DFT results

[HSE06 with spin-orbit coupling where it matters, at 300 K] CuCd2GaTe4 in #121: density-of-states mass of the holes in HSE06 = 0.44 mₑ